First-principles data

When fluorine substituting for oxygen (FO) in α-SnO (P4/nmm) is calculated with DD-RSH-CAM, the F–Sn nearest-neighbour bond length for charge +1 is 2.34 Å and the off-center displacement of F (charge state +1) is 0.01 Å.